Calculated properties

| formula | space group | case | method | result |
|---|---|---|---|---|
| Ir2PtNiAl4 | P4mm | Co substituting for Ir (8-fold site), 1 in 8 | OFR2 | mean density of states in a window of roughly ±0.4 eV centred on EF 0.314 states/eV per atom |
| (010)-oriented Na₂TlAs surface | P2₁/m, No. 11 | 6.8 Å thick layer | HSE06 | calculated minimum direct band gap 1.186 eV |